Relaxed structures from a DFT study of Ga on In's site in In2O3 (Ia-3)

They can include metastable forms and reference structures, such as a clean host or a free molecule. Learned potentials proposed many of the starting structures, and made any amorphous part.

A periodic cell (GaIn63O96, charge +1, net moment 1 μB), relaxed in HSE06:
160
Lattice="-10.1395 0 10.1395 -10.1395 0 -10.1395 0 -10.1395 -10.1395" pbc="T T T"
O -9.054 -9.014 -16.764
O -11.947 -8.804 -16.291
In -10.123 -7.549 -15.561
In -7.619 -9.797 -15.199
O -13.576 -8.938 -14.169
O -9.033 -8.566 -14.027
O -11.249 -6.622 -14.045
O -6.265 -9.025 -13.64
In -12.664 -7.597 -12.688
In -7.603 -7.604 -12.669
In -10.482 -5.058 -12.679
O -11.335 -9.02 -11.718
O -8.947 -6.182 -11.708
O -14.091 -8.578 -11.368
O -8.573 -8.943 -11.255
O -3.959 -8.569 -11.295
O -6.177 -6.635 -11.323
O -11.706 -6.261 -11.273
O -11.26 -3.503 -11.337
In -10.138 -7.602 -10.486
In -12.671 -9.796 -10.146
In -2.581 -9.767 -10.075
In -7.6 -5.415 -10.142
In -12.68 -4.729 -10.149
In -15.209 -7.608 -9.806
In -5.057 -7.585 -9.763
In -10.128 -2.552 -9.815
O -16.785 -8.948 -9.018
O -6.616 -8.941 -9.019
O -11.258 -8.57 -8.952
O -13.643 -6.268 -9.031
O -3.416 -6.299 -8.958
O -8.571 -3.881 -9.023
O -14.093 -3.509 -8.951
O -11.699 -1.177 -9.035
O -9.017 -6.635 -8.946
O -1.21 -8.495 -8.755
O -14.025 -9.025 -8.588
O -16.407 -6.19 -8.58
O -6.242 -6.177 -8.567
O -11.331 -3.94 -8.575
O -8.929 -1.123 -8.593
O -3.835 -8.92 -8.465
In -10.456 -0.03 -7.672
In -10.486 -10.137 -7.602
In -5.402 -10.117 -7.592
In -17.751 -7.602 -7.613
In -12.677 -7.607 -7.607
In -7.609 -7.602 -7.604
Ga -2.592 -7.51 -7.647
In -14.867 -5.077 -7.609
In -9.799 -5.072 -7.602
In -4.708 -5.077 -7.592
In -12.679 -2.541 -7.62
In -7.592 -2.548 -7.608
O -1.245 -6.267 -6.733
O -8.95 -9.021 -6.629
O -11.339 -6.185 -6.633
O -16.408 -3.961 -6.643
O -6.26 -3.96 -6.629
O -14.017 -1.138 -6.646
O -16.372 -8.573 -6.26
O -6.198 -8.565 -6.26
O -3.878 -6.707 -6.334
O -14.106 -6.646 -6.264
O -9.038 -3.489 -6.269
O -11.247 -1.475 -6.274
O -11.714 -8.942 -6.184
O -18.724 -6.253 -6.2
O -8.578 -6.258 -6.185
O -13.636 -3.875 -6.188
O -3.507 -3.888 -6.183
O -6.652 -1.189 -6.188
In -10.142 -7.606 -5.407
In -15.227 -2.552 -5.424
In -5.075 -2.532 -5.406
In -7.607 -9.797 -5.064
In -12.679 -5.422 -5.066
In -2.519 -5.427 -5.107
In -17.748 -4.721 -5.071
In -7.607 -4.726 -5.067
In -12.714 -0.436 -5.053
In -5.053 -7.601 -4.763
In -15.218 -7.607 -4.72
In -10.134 -2.532 -4.724
O -16.785 -6.265 -3.956
O -6.626 -6.268 -3.966
O -11.704 -3.873 -3.963
O -1.568 -3.875 -3.966
O -13.641 -8.943 -3.927
O -9.021 -8.574 -3.861
O -11.259 -6.646 -3.861
O -16.325 -3.51 -3.877
O -6.189 -3.502 -3.875
O -14.116 -1.581 -3.864
O -3.956 -1.561 -3.869
O -8.582 -1.191 -3.949
O -6.227 -9.019 -3.513
O -14.017 -6.19 -3.498
O -3.871 -6.197 -3.544
O -19.085 -3.951 -3.508
O -8.945 -3.955 -3.505
O -11.342 -1.131 -3.505
In -9.803 -10.132 -2.512
In -12.678 -7.605 -2.511
In -7.599 -7.604 -2.534
In -15.554 -5.074 -2.533
In -10.476 -5.077 -2.534
In -5.406 -5.073 -2.549
In -12.671 -2.557 -2.518
In -17.743 -2.536 -2.54
In -7.606 -2.537 -2.528
In -2.538 -2.527 -2.533
In -14.868 -0.01 -2.531
In -9.798 0 -2.533
In -4.728 0.001 -2.519
O -8.946 -6.191 -1.557
O -14.009 -3.971 -1.552
O -3.875 -3.956 -1.576
O -16.4 -1.12 -1.568
O -6.269 -1.114 -1.563
O -11.334 -9.023 -1.463
O -6.177 -6.638 -1.202
O -11.246 -3.516 -1.189
O -19.159 -1.568 -1.197
O -9.026 -1.562 -1.193
O -8.58 -8.94 -1.099
O -11.704 -6.27 -1.1
O -16.775 -3.875 -1.118
O -6.631 -3.878 -1.119
O -13.641 -1.2 -1.118
O -3.509 -1.183 -1.091
In -10.156 -7.597 -0.304
In -15.206 -2.548 -0.34
In -5.074 -2.535 -0.343
In -7.602 -5.411 -0.007
In -12.659 -4.733 0.02
In -17.729 -0.347 -0.014
In -7.599 -0.338 0.005
In -10.136 -2.529 0.346
O -8.577 -3.882 1.114
O -11.709 -1.191 1.117
O -9.028 -6.647 1.195
O -14.092 -3.525 1.198
O -16.318 -1.571 1.193
O -6.173 -1.554 1.202
O -11.334 -3.938 1.575
O -8.944 -1.111 1.568
In -9.817 -5.074 2.521
In -12.68 -2.526 2.539
In -7.607 -2.532 2.532
In -15.561 -0.001 2.535
O -14.026 -1.116 3.51
O -9.034 -3.509 3.871
O -11.264 -1.56 3.883
O -6.631 -1.19 3.956
In -12.678 -0.337 5.078
In -10.142 -2.526 5.414
O -8.577 -1.189 6.191
O -11.337 -1.097 6.653

A periodic cell (GaIn63O96), relaxed in HSE06:
160
Lattice="-10.1395 0 10.1395 -10.1395 0 -10.1395 0 -10.1395 -10.1395" pbc="T T T"
In -10.524 -10.101 -17.766
O -8.973 -9.027 -16.782
O -11.808 -8.893 -16.41
In -10.179 -7.626 -15.592
In -7.616 -9.795 -15.209
O -13.639 -8.951 -14.083
O -9.037 -8.573 -14.028
O -11.253 -6.643 -14.041
O -6.265 -9.025 -13.64
In -9.797 -10.137 -12.677
In -12.676 -7.603 -12.679
In -7.605 -7.604 -12.674
In -10.485 -5.07 -12.684
O -11.333 -9.019 -11.706
O -8.945 -6.184 -11.708
O -8.57 -8.943 -11.254
O -14.092 -8.572 -11.331
O -3.958 -8.566 -11.306
O -6.173 -6.636 -11.32
O -11.706 -6.26 -11.268
O -11.255 -3.5 -11.334
In -10.137 -7.602 -10.486
In -12.675 -9.794 -10.14
In -2.557 -9.756 -10.101
In -7.595 -5.414 -10.139
In -12.673 -4.723 -10.142
In -15.21 -7.605 -9.794
In -5.032 -7.583 -9.755
In -10.141 -2.524 -9.794
O -16.777 -8.947 -9.019
O -6.608 -8.942 -9.021
O -13.64 -6.263 -9.026
O -8.571 -3.875 -9.024
O -11.714 -1.167 -9.027
O -11.254 -8.569 -8.946
O -1.202 -8.471 -8.893
O -9.012 -6.635 -8.948
O -3.403 -6.316 -8.938
O -14.09 -3.503 -8.947
O -14.017 -9.026 -8.568
O -16.402 -6.187 -8.572
O -6.238 -6.182 -8.566
O -11.331 -3.941 -8.574
O -8.96 -1.103 -8.572
O -3.825 -8.938 -8.471
In -5.395 -10.118 -7.594
In -17.75 -7.604 -7.603
In -12.675 -7.604 -7.604
In -7.601 -7.605 -7.605
Ga -2.536 -7.605 -7.604
In -14.865 -5.069 -7.605
In -9.793 -5.066 -7.606
In -4.687 -5.108 -7.582
In -12.674 -2.53 -7.604
In -7.605 -2.535 -7.604
O -1.247 -6.271 -6.737
O -8.948 -9.022 -6.637
O -11.333 -6.183 -6.64
O -16.408 -3.958 -6.635
O -6.251 -3.966 -6.636
O -14.022 -1.126 -6.64
O -16.338 -8.573 -6.26
O -6.196 -8.568 -6.257
O -3.869 -6.737 -6.315
O -14.097 -6.64 -6.262
O -9.026 -3.499 -6.265
O -11.258 -1.537 -6.267
O -11.711 -8.946 -6.183
O -18.742 -6.267 -6.187
O -8.574 -6.262 -6.189
O -13.642 -3.878 -6.187
O -3.497 -3.902 -6.182
O -6.64 -1.195 -6.184
In -10.14 -7.604 -5.415
In -15.214 -2.537 -5.412
In -5.07 -2.545 -5.414
In -7.608 -9.797 -5.065
In -2.514 -5.453 -5.108
In -12.676 -5.415 -5.069
In -17.755 -4.731 -5.073
In -7.602 -4.726 -5.071
In -12.685 -0.324 -5.09
In -15.213 -7.606 -4.723
In -5.049 -7.615 -4.745
In -10.144 -2.525 -4.731
O -16.781 -6.265 -3.955
O -6.627 -6.269 -3.965
O -11.706 -3.872 -3.958
O -1.568 -3.889 -3.966
O -8.575 -1.195 -3.954
O -13.644 -8.949 -3.941
O -9.029 -8.573 -3.872
O -11.258 -6.637 -3.877
O -16.328 -3.508 -3.876
O -6.186 -3.504 -3.874
O -14.095 -1.566 -3.879
O -3.956 -1.569 -3.874
O -6.261 -9.024 -3.504
O -14.018 -6.19 -3.503
O -3.873 -6.187 -3.532
O -19.085 -3.954 -3.504
O -8.946 -3.952 -3.508
O -11.34 -1.105 -3.513
In -9.802 -10.135 -2.525
In -12.675 -7.606 -2.53
In -7.605 -7.604 -2.534
In -15.553 -5.072 -2.532
In -10.483 -5.065 -2.537
In -5.409 -5.074 -2.544
In -17.744 -2.534 -2.536
In -12.675 -2.535 -2.534
In -7.607 -2.536 -2.533
In -2.536 -2.535 -2.535
In -14.867 -0.004 -2.532
In -4.726 0 -2.524
O -8.95 -6.185 -1.565
O -14.01 -3.965 -1.556
O -3.875 -3.955 -1.57
O -16.404 -1.117 -1.561
O -6.265 -1.115 -1.565
O -11.338 -9.022 -1.537
O -6.182 -6.635 -1.197
O -11.255 -3.504 -1.19
O -19.164 -1.565 -1.194
O -9.023 -1.561 -1.193
O -8.583 -8.94 -1.104
O -11.711 -6.258 -1.126
O -16.775 -3.875 -1.115
O -6.632 -3.876 -1.117
O -13.644 -1.198 -1.111
O -3.504 -1.181 -1.103
In -10.161 -7.594 -0.324
In -15.206 -2.544 -0.338
In -5.068 -2.532 -0.343
In -7.603 -5.412 -0.004
In -12.665 -4.745 0.021
In -17.748 -0.343 0.002
In -7.596 -0.338 0.004
In -10.136 -2.533 0.343
O -8.575 -3.879 1.116
O -11.708 -1.192 1.118
O -9.015 -6.641 1.188
O -14.092 -3.532 1.198
O -16.325 -1.57 1.196
O -6.176 -1.556 1.2
O -11.328 -3.944 1.571
O -8.943 -1.112 1.566
In -9.816 -5.091 2.525
In -12.676 -2.539 2.535
In -7.605 -2.535 2.535
In -15.557 -0.003 2.537
In -10.485 0 2.536
O -14.019 -1.128 3.504
O -9.035 -3.513 3.871
O -11.26 -1.566 3.878
O -6.636 -1.19 3.955
In -12.677 -0.346 5.073
In -10.142 -2.538 5.413
O -8.579 -1.194 6.188
O -11.336 -1.114 6.64

A periodic cell (GaIn63O96, charge +1, net moment 1 μB), relaxed in DD-r2SCAN (23.2% exact exchange):
160
Lattice="-10.079 0 10.079 -10.079 0 -10.079 0 -10.079 -10.079" pbc="T T T"
O -9.001 -8.96 -16.663
O -11.883 -8.742 -16.176
In -10.053 -7.497 -15.463
In -7.573 -9.74 -15.108
O -13.506 -8.891 -14.069
O -11.181 -6.587 -13.959
O -8.98 -8.514 -13.939
O -6.229 -8.975 -13.558
In -12.592 -7.555 -12.609
In -7.555 -7.559 -12.591
In -10.419 -5.03 -12.604
O -11.269 -8.969 -11.646
O -8.891 -6.144 -11.639
O -14.01 -8.524 -11.292
O -6.136 -6.596 -11.257
O -11.188 -3.484 -11.272
O -8.52 -8.888 -11.184
O -3.938 -8.518 -11.229
O -11.637 -6.226 -11.203
In -10.077 -7.556 -10.422
In -12.596 -9.738 -10.082
In -7.553 -5.383 -10.081
In -12.602 -4.701 -10.087
In -2.564 -9.709 -10.015
In -10.064 -2.539 -9.759
In -15.117 -7.561 -9.744
In -5.025 -7.539 -9.705
O -16.684 -8.892 -8.966
O -6.574 -8.885 -8.967
O -13.559 -6.231 -8.977
O -8.517 -3.857 -8.971
O -11.624 -1.173 -8.987
O -11.187 -8.519 -8.894
O -8.964 -6.596 -8.891
O -3.393 -6.262 -8.908
O -14.008 -3.485 -8.894
O -1.199 -8.442 -8.701
O -13.938 -8.974 -8.53
O -16.309 -6.149 -8.527
O -6.205 -6.138 -8.515
O -11.263 -3.918 -8.523
O -8.865 -1.116 -8.545
O -3.805 -8.866 -8.41
In -10.422 -10.076 -7.555
In -17.643 -7.556 -7.568
In -12.601 -7.561 -7.559
In -7.562 -7.557 -7.557
Ga -2.572 -7.459 -7.613
In -14.776 -5.044 -7.563
In -9.74 -5.042 -7.557
In -12.598 -2.521 -7.573
In -7.542 -2.535 -7.564
In -10.382 -0.03 -7.64
In -5.366 -10.055 -7.545
In -4.679 -5.05 -7.544
O -1.236 -6.233 -6.696
O -8.893 -8.969 -6.589
O -11.273 -6.144 -6.593
O -16.31 -3.939 -6.603
O -6.223 -3.941 -6.589
O -13.928 -1.125 -6.605
O -3.848 -6.676 -6.297
O -16.272 -8.522 -6.223
O -6.156 -8.513 -6.224
O -14.024 -6.604 -6.227
O -18.606 -6.215 -6.161
O -8.987 -3.466 -6.235
O -11.174 -1.45 -6.239
O -11.643 -8.887 -6.142
O -8.527 -6.223 -6.145
O -3.485 -3.866 -6.143
O -13.55 -3.847 -6.149
O -6.612 -1.185 -6.148
In -10.081 -7.56 -5.374
In -15.134 -2.536 -5.39
In -5.044 -2.518 -5.372
In -2.503 -5.397 -5.076
In -7.561 -9.738 -5.032
In -12.602 -5.388 -5.034
In -17.64 -4.692 -5.04
In -7.562 -4.699 -5.036
In -12.642 -0.434 -5.013
In -15.126 -7.562 -4.693
In -5.02 -7.56 -4.731
In -10.073 -2.514 -4.699
O -13.56 -8.888 -3.907
O -16.684 -6.231 -3.935
O -6.586 -6.234 -3.945
O -1.558 -3.853 -3.945
O -11.633 -3.846 -3.943
O -16.225 -3.49 -3.852
O -8.531 -1.185 -3.927
O -8.973 -8.523 -3.835
O -11.189 -6.605 -3.836
O -6.149 -3.48 -3.848
O -14.035 -1.58 -3.835
O -3.935 -1.553 -3.842
O -6.2 -8.968 -3.488
O -13.931 -6.151 -3.476
O -3.845 -6.157 -3.523
O -18.969 -3.931 -3.486
O -8.89 -3.933 -3.484
O -11.275 -1.121 -3.481
In -9.746 -10.072 -2.497
In -12.601 -7.561 -2.496
In -7.555 -7.559 -2.518
In -15.46 -5.043 -2.517
In -10.412 -5.046 -2.518
In -5.373 -5.044 -2.532
In -17.636 -2.52 -2.526
In -12.595 -2.542 -2.501
In -7.56 -2.521 -2.512
In -2.523 -2.513 -2.517
In -14.777 -0.005 -2.515
In -9.739 0 -2.515
In -4.699 0.001 -2.503
O -3.849 -3.936 -1.566
O -16.302 -1.111 -1.56
O -6.233 -1.105 -1.553
O -11.27 -8.973 -1.457
O -8.891 -6.152 -1.547
O -13.922 -3.951 -1.542
O -6.138 -6.598 -1.196
O -11.175 -3.494 -1.183
O -19.046 -1.559 -1.193
O -8.974 -1.552 -1.187
O -8.53 -8.885 -1.086
O -11.635 -6.235 -1.09
O -6.591 -3.852 -1.108
O -16.674 -3.85 -1.108
O -13.558 -1.194 -1.107
O -3.485 -1.178 -1.08
In -10.098 -7.554 -0.299
In -15.113 -2.532 -0.338
In -5.043 -2.52 -0.34
In -7.556 -5.378 -0.007
In -12.582 -4.704 0.019
In -17.618 -0.344 -0.017
In -7.552 -0.335 0.006
In -10.075 -2.513 0.344
O -8.523 -3.855 1.105
O -11.639 -1.186 1.109
O -8.975 -6.607 1.192
O -14.01 -3.505 1.194
O -16.213 -1.562 1.188
O -6.131 -1.543 1.199
O -11.268 -3.917 1.568
O -8.887 -1.1 1.56
In -9.756 -5.042 2.506
In -12.605 -2.512 2.524
In -7.559 -2.515 2.518
In -15.465 -0.001 2.521
O -13.94 -1.108 3.491
O -8.982 -3.487 3.846
O -11.194 -1.551 3.858
O -6.59 -1.184 3.937
In -12.602 -0.336 5.049
In -10.08 -2.512 5.382
O -8.526 -1.185 6.151
O -11.272 -1.09 6.613

A periodic cell (GaIn63O96), relaxed in DD-r2SCAN (23.2% exact exchange):
160
Lattice="-10.079 0 10.079 -10.079 0 -10.079 0 -10.079 -10.079" pbc="T T T"
In -10.461 -10.04 -17.66
O -8.917 -8.977 -16.682
O -11.74 -8.838 -16.311
In -10.119 -7.582 -15.499
In -7.571 -9.738 -15.118
O -13.557 -8.896 -14.001
O -11.183 -6.604 -13.955
O -8.987 -8.521 -13.942
O -6.231 -8.974 -13.558
In -9.74 -10.077 -12.6
In -12.6 -7.558 -12.603
In -7.56 -7.559 -12.598
In -10.422 -5.04 -12.609
O -11.267 -8.968 -11.636
O -8.89 -6.144 -11.638
O -14.011 -8.521 -11.265
O -6.133 -6.598 -11.254
O -11.184 -3.48 -11.269
O -8.519 -8.888 -11.183
O -3.938 -8.515 -11.241
O -11.636 -6.225 -11.197
In -10.077 -7.557 -10.422
In -12.599 -9.737 -10.079
In -7.55 -5.381 -10.078
In -12.597 -4.696 -10.081
In -2.544 -9.698 -10.039
In -15.12 -7.56 -9.736
In -5.001 -7.536 -9.698
In -10.08 -2.509 -9.736
O -16.677 -8.892 -8.968
O -6.568 -8.886 -8.971
O -13.558 -6.228 -8.974
O -8.52 -3.849 -8.973
O -11.644 -1.163 -8.976
O -11.184 -8.518 -8.89
O -8.961 -6.596 -8.893
O -3.38 -6.281 -8.885
O -14.009 -3.482 -8.891
O -1.194 -8.419 -8.837
O -13.931 -8.976 -8.517
O -16.306 -6.148 -8.52
O -6.203 -6.142 -8.514
O -11.265 -3.921 -8.522
O -8.904 -1.093 -8.52
O -3.799 -8.886 -8.418
In -17.644 -7.559 -7.557
In -12.6 -7.559 -7.559
In -7.555 -7.56 -7.56
Ga -2.521 -7.559 -7.559
In -14.777 -5.039 -7.559
In -9.736 -5.037 -7.561
In -12.598 -2.515 -7.558
In -7.56 -2.52 -7.559
In -5.362 -10.058 -7.549
In -4.66 -5.079 -7.536
O -1.242 -6.233 -6.7
O -8.893 -8.971 -6.597
O -11.268 -6.143 -6.6
O -16.312 -3.938 -6.596
O -6.216 -3.947 -6.597
O -13.936 -1.117 -6.601
O -3.847 -6.7 -6.28
O -16.238 -8.523 -6.224
O -6.157 -8.517 -6.222
O -14.016 -6.601 -6.227
O -8.975 -3.479 -6.23
O -11.187 -1.528 -6.232
O -11.641 -8.891 -6.143
O -18.631 -6.233 -6.146
O -8.522 -6.227 -6.15
O -13.56 -3.853 -6.147
O -3.476 -3.877 -6.141
O -6.6 -1.191 -6.144
In -10.079 -7.559 -5.381
In -15.123 -2.522 -5.379
In -5.04 -2.531 -5.381
In -2.498 -5.421 -5.078
In -12.61 -0.322 -5.06
In -7.562 -9.739 -5.035
In -12.6 -5.382 -5.038
In -17.649 -4.704 -5.043
In -7.558 -4.699 -5.041
In -15.122 -7.562 -4.695
In -5.019 -7.569 -4.717
In -10.084 -2.51 -4.703
O -13.563 -8.894 -3.92
O -11.188 -6.598 -3.852
O -16.681 -6.231 -3.934
O -6.588 -6.235 -3.944
O -1.559 -3.864 -3.946
O -11.637 -3.847 -3.937
O -16.227 -3.488 -3.85
O -14.014 -1.557 -3.853
O -8.524 -1.19 -3.932
O -8.978 -8.522 -3.846
O -6.147 -3.484 -3.849
O -3.936 -1.56 -3.848
O -6.226 -8.973 -3.483
O -13.932 -6.151 -3.481
O -3.848 -6.147 -3.511
O -18.969 -3.933 -3.483
O -8.891 -3.932 -3.487
O -11.275 -1.095 -3.491
In -9.745 -10.075 -2.509
In -12.599 -7.561 -2.514
In -7.56 -7.559 -2.519
In -15.46 -5.042 -2.517
In -10.42 -5.036 -2.521
In -5.376 -5.044 -2.529
In -17.638 -2.519 -2.52
In -12.6 -2.52 -2.519
In -7.561 -2.521 -2.518
In -2.521 -2.52 -2.519
In -14.779 -0.004 -2.517
In -4.699 0 -2.508
O -8.894 -6.146 -1.555
O -3.849 -3.935 -1.56
O -16.308 -1.108 -1.551
O -6.23 -1.107 -1.555
O -11.273 -8.972 -1.527
O -13.924 -3.945 -1.547
O -6.142 -6.597 -1.192
O -11.186 -3.483 -1.185
O -19.052 -1.556 -1.189
O -8.972 -1.552 -1.188
O -8.532 -8.884 -1.094
O -11.642 -6.223 -1.116
O -6.592 -3.851 -1.107
O -16.675 -3.85 -1.106
O -13.562 -1.193 -1.101
O -3.482 -1.176 -1.092
In -10.101 -7.55 -0.321
In -15.115 -2.53 -0.335
In -5.038 -2.518 -0.339
In -7.558 -5.38 -0.003
In -12.59 -4.718 0.022
In -17.642 -0.34 0.003
In -7.55 -0.336 0.005
In -10.076 -2.518 0.341
O -8.524 -3.854 1.107
O -11.639 -1.187 1.109
O -8.963 -6.602 1.184
O -14.012 -3.512 1.194
O -16.225 -1.561 1.192
O -6.135 -1.547 1.196
O -11.263 -3.923 1.563
O -8.887 -1.102 1.558
In -9.758 -5.061 2.511
In -12.601 -2.525 2.52
In -7.56 -2.52 2.52
In -15.463 -0.003 2.523
In -10.422 -0.001 2.521
O -13.934 -1.119 3.484
O -8.985 -3.492 3.845
O -11.191 -1.558 3.853
O -6.597 -1.186 3.934
In -12.602 -0.344 5.043
In -10.082 -2.522 5.38
O -8.528 -1.189 6.148
O -11.271 -1.105 6.601

A periodic cell (GaIn63O96, charge +1, net moment 1 μB), relaxed in HSEsol:
160
Lattice="-10.0584 0 10.0584 -10.0584 0 -10.0584 0 -10.0584 -10.0584" pbc="T T T"
O -8.967 -8.944 -16.628
O -11.833 -8.747 -16.185
In -10.052 -7.498 -15.438
In -7.557 -9.719 -15.077
O -13.454 -8.856 -14.074
O -8.965 -8.499 -13.911
O -11.155 -6.566 -13.928
O -6.217 -8.955 -13.531
In -4.69 -10.057 -12.556
In -12.558 -7.531 -12.586
In -7.542 -7.542 -12.568
In -10.395 -5.015 -12.577
O -11.246 -8.948 -11.624
O -8.872 -6.13 -11.613
O -13.979 -8.51 -11.288
O -8.504 -8.869 -11.162
O -3.929 -8.502 -11.205
O -6.125 -6.581 -11.234
O -11.609 -6.211 -11.178
O -11.166 -3.473 -11.247
In -10.055 -7.54 -10.401
In -12.567 -9.718 -10.067
In -7.538 -5.369 -10.059
In -12.577 -4.691 -10.066
In -2.561 -9.691 -9.991
In -15.087 -7.548 -9.729
In -5.014 -7.521 -9.684
In -10.049 -2.525 -9.731
O -13.534 -6.222 -8.961
O -8.503 -3.845 -8.951
O -11.608 -1.168 -8.958
O -16.648 -8.873 -8.947
O -6.56 -8.867 -8.949
O -11.164 -8.503 -8.878
O -8.946 -6.58 -8.872
O -3.388 -6.252 -8.885
O -13.983 -3.484 -8.875
O -1.196 -8.422 -8.686
O -13.908 -8.956 -8.524
O -16.277 -6.14 -8.511
O -6.196 -6.125 -8.499
O -11.242 -3.913 -8.507
O -8.862 -1.107 -8.517
O -3.8 -8.849 -8.393
Ga -2.572 -7.457 -7.575
In -12.577 -2.525 -7.557
In -10.384 -0.023 -7.593
In -10.401 -10.056 -7.541
In -5.357 -10.037 -7.532
In -17.608 -7.541 -7.548
In -12.574 -7.546 -7.547
In -7.547 -7.542 -7.544
In -14.749 -5.038 -7.547
In -9.72 -5.031 -7.541
In -4.671 -5.036 -7.53
In -7.534 -2.525 -7.545
O -1.24 -6.217 -6.678
O -8.875 -8.951 -6.575
O -11.249 -6.133 -6.578
O -16.279 -3.932 -6.587
O -6.211 -3.93 -6.575
O -13.903 -1.129 -6.594
O -3.851 -6.65 -6.283
O -16.233 -8.505 -6.211
O -6.146 -8.497 -6.213
O -13.993 -6.593 -6.216
O -8.965 -3.465 -6.219
O -11.155 -1.48 -6.222
O -11.618 -8.868 -6.132
O -18.577 -6.207 -6.145
O -8.509 -6.212 -6.133
O -3.478 -3.853 -6.13
O -13.528 -3.844 -6.134
O -6.596 -1.182 -6.135
In -10.059 -7.545 -5.363
In -15.103 -2.531 -5.378
In -5.033 -2.511 -5.362
In -2.497 -5.382 -5.065
In -7.544 -9.718 -5.024
In -12.576 -5.38 -5.023
In -17.607 -4.685 -5.03
In -7.545 -4.689 -5.027
In -12.603 -0.43 -5.023
In -15.094 -7.547 -4.682
In -5.013 -7.534 -4.729
In -10.052 -2.516 -4.684
O -13.532 -8.869 -3.896
O -16.648 -6.217 -3.926
O -6.572 -6.221 -3.936
O -11.61 -3.842 -3.93
O -1.554 -3.84 -3.935
O -8.513 -1.185 -3.919
O -8.946 -8.506 -3.827
O -11.165 -6.594 -3.826
O -16.191 -3.481 -3.842
O -6.136 -3.475 -3.84
O -14 -1.561 -3.833
O -3.926 -1.548 -3.835
O -6.171 -8.946 -3.487
O -13.901 -6.14 -3.469
O -3.837 -6.145 -3.515
O -18.929 -3.919 -3.479
O -8.87 -3.927 -3.475
O -11.252 -1.118 -3.477
In -9.723 -10.05 -2.49
In -12.575 -7.546 -2.489
In -7.535 -7.543 -2.512
In -15.428 -5.033 -2.512
In -10.392 -5.037 -2.511
In -5.361 -5.031 -2.527
In -17.6 -2.515 -2.518
In -12.568 -2.535 -2.498
In -7.544 -2.517 -2.507
In -2.517 -2.506 -2.511
In -14.748 -0.013 -2.511
In -9.718 0 -2.512
O -3.84 -3.926 -1.561
O -16.271 -1.107 -1.553
O -8.871 -6.141 -1.541
O -13.894 -3.94 -1.538
O -6.22 -1.104 -1.549
O -11.245 -8.954 -1.448
O -6.124 -6.584 -1.194
O -11.154 -3.489 -1.18
O -19.007 -1.553 -1.186
O -8.955 -1.548 -1.185
O -8.51 -8.865 -1.087
O -11.609 -6.223 -1.087
O -16.639 -3.84 -1.105
O -6.576 -3.845 -1.106
O -13.532 -1.193 -1.107
O -3.479 -1.176 -1.078
In -10.073 -7.537 -0.298
In -15.084 -2.526 -0.335
In -5.033 -2.516 -0.339
In -7.54 -5.367 -0.004
In -12.558 -4.697 0.022
In -17.59 -0.343 -0.008
In -7.537 -0.334 0.006
In -10.054 -2.51 0.344
O -8.508 -3.849 1.105
O -11.613 -1.184 1.106
O -8.956 -6.592 1.191
O -13.981 -3.496 1.191
O -16.187 -1.557 1.187
O -6.121 -1.541 1.196
O -11.245 -3.909 1.564
O -8.868 -1.1 1.555
In -9.739 -5.034 2.504
In -12.578 -2.506 2.519
In -7.545 -2.512 2.513
In -15.434 0 2.515
O -13.91 -1.103 3.483
O -8.964 -3.481 3.84
O -11.171 -1.546 3.85
O -6.577 -1.182 3.927
In -12.576 -0.333 5.038
In -10.059 -2.504 5.371
O -8.507 -1.18 6.142
O -11.247 -1.085 6.599
